compound	symmetry	method	remark	result	observed
K3Tb3HfS8	R-3m	r2SCAN+rVV10	-	hole mass (in the ab plane) 0.59 m_e; hole mass (along c) 8.2 m_e	-
MnWO3	R-3	r2SCAN+U	-	field gradient Vzz (O) -3.73 ×10²¹ V/m²; field gradient's asymmetry (O) 0.13; quadrupole coupling size (O) 2.31 MHz; highest NQR line (O) 0.691 MHz	-
InSnSb	P63mc	r2SCAN+rVV10	metallic, and in good metals electrons carry most of the heat	bulk over shear modulus 1.75; longitudinal sound speed 3.23 km/s; transverse sound speed 1.84 km/s; mean sound speed 2.04 km/s; Debye temperature 198 K; minimum lattice thermal conductivity 0.41 W/(m K)	-
ZnFeO(BO3)	Pmc21	r2SCAN+U	-	energy above hull 43 meV/atom; density 4.79 g/cm³	-
Fe3Ni2Pd	Cmmm	r²SCAN	-	bulk modulus 188 GPa	-
BaZnGeSe4	Ama2	r2SCAN+rVV10	-	shear modulus 17.3 GPa; Young's modulus 43.9 GPa; Poisson ratio 0.27; density 4.92 g/cm³; hydrostatic bulk modulus 31.2 GPa; universal anisotropy index 0.33	density = 4.897 g/cm³ (orthorhombic, from X-ray cell)
Ba3MnPu2O9	P321	r2SCAN+U	-	volume 15.5 Å³/atom	-
Fr2LiNbS4	P-1	r2SCAN+rVV10	-	mean Bader charge (Fr) 0.83 e; mean Bader charge (Li) 0.89 e; mean Bader charge (Nb) 1.93 e; mean Bader charge (S) -1.12 e	-